DFT results

* PtAgAu₁₄ in Amm2, #38: r²SCAN 5d orbital population per Pt atom (occupied states) 9.2, Pt 5d-band center vs. EF (occupied states) -2.34 eV, 4d orbital population per Ag atom (occupied states) 9.9, Ag 4d-band center vs. EF (occupied states) -4.40 eV, 5d orbital population per Au atom (occupied states) 9.8, Au 5d-band center vs. EF (occupied states) -4.21 eV